Calculated properties

Q: What does scalar-relativistic r2SCAN give for an isolated neutral Mg–Cr atom pair (lowest electronic state located, positive if the negative end points away from Cr)?
A: The dipole moment (1.6 Å apart) is 0.20 D, the dipole moment (1.8 Å apart) is 0.40 D, the dipole moment (2 Å apart) is 0.52 D, the dipole moment (2.2 Å apart) is 0.57 D, the dipole moment (2.4 Å apart) is 0.55 D and the dipole moment (2.6 Å apart) is 0.50 D.

Q: What does GGA-PBEsol give for a supported Ir_5 cluster on bare α-MoO₃(010) (lowest-lying isomer found, unreacted with the support) (remark: the same calculation in r2SCAN+rVV10 missed its lab check; an atom lies within the surface; rests on an intact structure that is metastable against reacting with the surface)?
A: The energy to detach one atom as an isolated adatom is 1.41 eV.

Task: estimate the rev-vdW-DF2 on r2SCAN+rVV10 geometries result for one triplet O2 molecule in OSG network (SiCOH) of composition Si₃₀C₁₀O₅₅H₃₀ with a third as many CH3 groups as silicon atoms (at the limiting aperture of a single model cell, centered 1.77 Å from the closest atom of the undeformed glass, with a nearest contact of 2.37 Å from diffusant O to network H) (remark: not checked against measurements; the glass is a bond-switching model; the search can miss sites where the gas takes an electron or reacts).
Answer: barrier to permeation (highest point of the easiest path through the glass, relative to the free gas) 0.28 eV and barrier to diffusion (highest point of the easiest path through the glass, relative to the lowest site) 0.48 eV

Task: estimate the HSE06 on r2SCAN+rVV10 geometries result for polar orthorhombic (Pca21) ZrO2 with Mg on 3.12% of the cation sites and compensating vacancies on 1.56% of the O sites ((001) film at +1% biaxial strain, one quasi-random Zr31MgO63 cell, uniform polarization reversal with the polar and spacer layers swapping roles).
Answer: computed band gap (at the transition state) 5.50 eV

Task: estimate the r2SCAN + Boltzmann transport with electron-phonon scattering result for rock-salt ScSb (space group Fm-3m) (remark: this method missed its lab check; without dispersion, so weakly bound layers or chains may lie too far apart).
Answer: phonon-limited resistivity at 295 K 16.6 μΩ cm and electron mean free path at 295 K, as ρλ over the phonon-limited resistivity 29.8 nm

Q: What does r2SCAN+rVV10 give for the 180° DW on (11-20) in wurtzite-type ZnO (inversion domain wall, armchair type)?
A: The mean bond length of Zn (inside a domain) is 1.967 Å, the mean bond length of Zn (at the wall) is 1.965 Å and the mean bond length of Zn (at the moving wall's transition state) is 1.981 Å.

In the lab, V (Im-3m) shows a = 3.02 Å (cubic).
Q: What does GGA-PBEsol give for bcc V?
A: The lattice constant a is 2.9587 Å.

Q: What does PBE0-D3(BJ)/SMD//B3LYP-D4 give for Si–O bond cleavage by aqueous HF₂⁻ in the low-k organosilicate cluster model Si(CH₃)₂(OH)-OSi(OH)₃ (3 more waters included explicitly, 1 mol dm⁻³ etchant, proceeds directly with no adduct) (remark: this method missed its lab check; a lower path may exist)?
A: The Gibbs energy barrier at 25 °C (largest rise from the reactants or any minimum reached first) is 89.8 kJ/mol and the log10 of the Eyring rate per bond in s⁻¹ (25 °C, 1 mol/L of etchant) is -2.9.

Q: What does CCSD(T)//ωB97X-D3(BJ) give for dissociative electron attachment to gas-phase CoCl₂(NH₂) yielding Cl⁻ and CoCl(NH₂) (remark: not checked against measurements)?
A: The thermochemical threshold energy at 0 K is -1.28 eV.

Q: What does harmonic transition-state theory on rev-vdW-DF2 give for the elementary step SiH₃OH* + * → SiH₃* + OH* on Si-terminated Mo₅Si₃(110) (remark: this method missed its lab check on barriers)?
A: The log10 of the forward rate constant in s⁻¹ (200 °C) is 0.1, the log10 of the forward rate constant in s⁻¹ (300 °C) is 2.3, the log10 of the forward rate constant in s⁻¹ (400 °C) is 3.8, the log10 of the backward rate constant in s⁻¹ (300 °C, per site at unit coverages) is 0.2 and the log10 of the reaction probability per collision from the gas (300 °C) is -3.0.

Q: What does ωB97X-D3(BJ) give for the transition state of the gas-phase abstraction Ni(dmap)2 + OH → Ni(CH3N(CH3)CH2CH(CH2)O)(dmap) + H2O (doublet path; dmap: 1-dimethylamino-2-propoxide)?
A: The magnitude of the imaginary frequency is 1455 cm-1, the C-O distance (additional bond between the two reactants) is 2.46 Å, the C-O Mayer bond order (additional bond between the two reactants) is 0.12, the total Hirshfeld charge on the first reactant's atoms is 0.17 e and the net spin population on the first reactant's atoms is 0.43.

Task: estimate the LDA on r2SCAN geometries result for the cubic stacking inclusion, four layers thick, on (0001) in AlN (space group P6₃mc, No. 186) (for the pair of bounding faces) (remark: not checked against measurements).
Answer: fault energy 403 mJ/m²

Task: estimate the r²SCAN result for Ni substituting for Ru at the (10-11) coherent twin boundary in Ru (space group P6₃/mmc, No. 194) (remark: not checked against measurements).
Answer: segregation energy (on the tighter site in the fault plane, negative if bound) -0.416 eV

Task: estimate the B3LYP-D4/C-PCM result for the intermediate in the aqueous cleavage of the Si-C bond of Si(OH)2F-CH2SiH3 (a cluster model of SiC or SiCO) by OH⁻ (3 further explicit waters, etchant at 1 mol/L, associative path; at this point: adduct).
Answer: Si-C distance (bond to the leaving group) 1.885 Å

Q: What does optB88-vdW//r2SCAN+rVV10 give for the reaction O-H* + MoO2Cl2 → O-MoO2Cl* + HCl at a full inhibitor layer of butyl(dimethylamino)dimethylsilane (bound by SiMe2(nBu)(NMe2) + H* → SiC6H15* + C2H7N; 2.1 per nm²) on amorphous SiO2 with 4.1 OH per nm² (1.45 nm² cell) (remark: not checked against measurements; one patch of a glass that a learned potential made; the slab has a lower form)?
A: The transition-state energy (relative to the separated reactants) is 0.36 eV, the activation barrier (from the adsorbed state) is 1.03 eV, the reaction energy (from the separated reactants to the adsorbed products) is 0.03 eV and the reaction energy (from the separated reactants to the separated products) is -0.02 eV.

Q: What does ωB97X-D3(BJ) give for gaseous Te(vinyl)⁻ (singlet, anion of: vinyltellurium)?
A: The Te-C distance (center to ligand) is 2.098 Å.

Task: estimate the r2SCAN+rVV10 result for the reaction GaCl3(NH3)2* + 3 H* (on O) → Ga vacancy holding 3 H + GaCl3(NH3)2(g) at a top Ga atom (originally bonded to 3 O) on bare β-Ga2O3(010) (1.37 nm² cell) (remark: not checked against measurements; a state may be metastable; the surface is metastable, as it has a lower form).
Answer: desorption energy of the etch product 3.46 eV

Task: estimate the transition-state theory on rev-vdW-DF2//r2SCAN+rVV10 result for the reaction O-H* + AlEt3 → O-AlEt2* + C2H6 (first ligand exchange) on hydroxylated monoclinic ZrO2(001), with 7.5 bridging OH per nm² (1.07 nm² cell) (remark: r2SCAN+rVV10 missed its lab check on barriers).
Answer: log10 of the rate constant of crossing the barrier in s⁻¹ (from the adsorbed state, 100 °C) 10.7, log10 of the rate constant of crossing the barrier in s⁻¹ (from the adsorbed state, 200 °C) 11.1, log10 of the rate constant of crossing the barrier in s⁻¹ (from the adsorbed state, 300 °C) 11.3 and log10 of the rate constant of crossing the barrier in s⁻¹ (from the adsorbed state, 400 °C) 11.5

Q: What does RPBE//r2SCAN+rVV10 give for the reaction RuCp2 → Ru(C5H5)* + C5H5* (dissociative adsorption) on Ir(111), with a quarter layer of O in fcc hollows (2×2) (1.02 nm² supercell) (remark: not checked against measurements)?
A: The adsorption energy before reaction (negative if bound) is 1.31 eV, the reaction energy (from the separated reactants to the product) is 1.46 eV and the reaction energy (from the separated reactants to the product, at the best site found) is 0.26 eV.

Q: What does HSE06 (partly with r2SCAN force constants) + T-matrix and Boltzmann transport give for substitutional H in Ge (charge state -3, off-site H (interstitial–vacancy-like), free-carrier scattering neglected, defect concentration 1×10²⁰ cm⁻³) (remark: the same calculation in r2SCAN missed its lab check on dopants that give free carriers; rough, as its electronic state depends on the k-points; rough, as an atom is too loosely held to be harmonic)?
A: The mean phonon-defect scattering rate from the force-constant change alone (0.5 THz) is 0.32 ns⁻¹, the mean phonon-defect scattering rate from the force-constant change alone (1 THz) is 190 ns⁻¹, the mean phonon-defect scattering rate from the force-constant change alone (1.5 THz) is 29 ns⁻¹, the mean phonon-defect scattering rate from the force-constant change alone (2 THz) is 110 ns⁻¹, the mean phonon-defect scattering rate from the force-constant change alone (3 THz) is 83 ns⁻¹ and the mean phonon-defect scattering rate from the force-constant change alone (4 THz) is 140 ns⁻¹.

Q: What does B2GP-PLYP-D3(BJ)//ωB97X-D3(BJ) give for the gas-phase dissociative electron attachment e⁻ + GaH(OtBu) → Ga(OtBu) + H⁻ (remark: not checked against measurements)?
A: The thermochemical threshold energy at 0 K is 0.48 eV.

Task: estimate the harmonic transition-state theory on optB88-vdW//rev-vdW-DF2 result for the reaction Ti(N(CH3)2)(NH)* → Ti(N(CH3)2)* + NH* on N/Ti-terminated TiN(100) (remark: the same calculation in rev-vdW-DF2 missed its lab check on barriers; the saddle has no imaginary mode on a rigid slab).
Answer: log10 of the forward rate constant in s⁻¹ (200 °C) -14.9, log10 of the forward rate constant in s⁻¹ (300 °C) -10.0, log10 of the forward rate constant in s⁻¹ (400 °C) -6.6 and log10 of the backward rate constant in s⁻¹ (300 °C, per site at unit coverages) 10.4

Q: What does RPBE + defect scattering theory give for a Zr vacancy in ZrAl (space group Cmcm, No. 63) (remark: not checked against measurements)?
A: The residual resistivity in the dilute limit (averaged over directions) is 42.8 μΩ cm per at.%.

Task: estimate the ωB97M-V with measured sublimation enthalpies and rev-vdW-DF2's formation energy of the solid result for the reaction 31/2 [NiCl2]2(g) + 7 H2(g) + 12 SiH4(g) → Ni31Si12(s) + 62 HCl(g) (remark: this method missed its lab check).
Answer: reaction enthalpy at 298 K -40.49 eV

Q: What does HSE06 give for N on the Si site in beta-Si₃N₄ (charge +2, spin 1/2, about Cs symmetry, nucleus: Si with 4 N at 1.72 to 1.73 Å, 1.72 Å from the atom with the most spin, the higher in isotropic coupling's size of 2 such) (remark: the isotropic part lacks core polarization)?
A: The isotropic ²⁹Si hyperfine coupling a is 32.3 MHz and the axial ²⁹Si hyperfine coupling b (A∥ = a + 2b) is 0.53 MHz.

Task: estimate the PBE0-D3(BJ)//ωB97X-D3(BJ) result for the gas-phase abstraction Ir(EtCp)(chd) + H → Ir(cyclo[CH2CHCHCHCHCH])(EtCp) + H2 (chd: 1,3-cyclohexadiene) (remark: the same calculation in ωB97M-V missed its lab check on activation energies).
Answer: activation enthalpy at 298 K (from separated reactants, doublet path) 1.8 kJ/mol

Task: estimate the ωB97X-D3(BJ) result for the gas-phase formation of Ti(SiH₃)Cl₃ and CH₄ from Ti(CH₃)Cl₃ and SiH₄ by silylation.
Answer: Ti-Si distance (new bond in the first product) 2.51 Å, Ti-Si Mayer bond order (new bond in the first product) 0.97, Hirshfeld charge on the Ti in the first product 0.35 e, H-C distance (new bond in the second product) 1.10 Å and H-C Mayer bond order (new bond in the second product) 1.00

Task: estimate the r2SCAN on r2SCAN+rVV10 geometries result for a surface O atom (bonded to In, and to Mo of the adsorbate; 1.1 Å above the adsorbate-free surface's top heavy atom) beside the adsorbed product of the step MoO2Cl2 → MoO2Cl* + Cl* on clean bixbyite In₂O₃(111) surface (areal coverage of 0.56 per square nanometer) (remark: the product may have lower forms).
Answer: Bader charge of O (ground state) -0.96 e and Bader charge of O (with the core hole, counting its charge) -0.63 e

Q: What does harmonic transition-state theory on RPBE//rev-vdW-DF2 give for the bond scission of adsorbed BF₂ that gives BF* and F* on rhodium (111)?
A: The log10 of the forward rate constant in s⁻¹ (200 °C) is 2.0, the log10 of the forward rate constant in s⁻¹ (300 °C) is 3.8, the log10 of the forward rate constant in s⁻¹ (400 °C) is 5.2 and the log10 of the backward rate constant in s⁻¹ (300 °C, per site at unit coverages) is 9.6.

Q: What does CCSD(T)//ωB97X-D3(BJ) give for the gas-phase ion-pair formation e⁻ + SiFClI → SiFCl⁺ + I⁻ + e⁻ (remark: not checked against measurements)?
A: The thermochemical threshold energy at 0 K is 8.37 eV.

Task: estimate the HISS result for substitutional F at the O site in low-density amorphous InGaZnO₄ (ρ = 4.75 g/cm³) (site: O, original coordination: 2 Ga (1.86, 1.89 Å) + 1 In (2.23 Å), Fermi level: CBM, reference states: ½F₂ and ½O₂) (remark: a learned potential made the glass; not checked against measurements; one site in one model).
Answer: formation energy (charge +1) -0.38 eV and formation energy (charge -1) -0.03 eV

Q: What does r2SCAN+rVV10 give for calcium-doped Hf₀.₅Zr₀.₅O₂, antipolar orthorhombic phase (Pbca), 3.12% of cation sites doped, 1.56% of oxygen sites vacant as compensation (Zr₁₆Hf₁₅CaO₆₃ SQS supercell, one configuration, matched to the polar phase's (001) plane at 0% biaxial strain, own lowest-energy orientation)?
A: The volume per cation site is 33.63 Å³ and the mean in-plane stress (positive if tensile) is 1.6 GPa.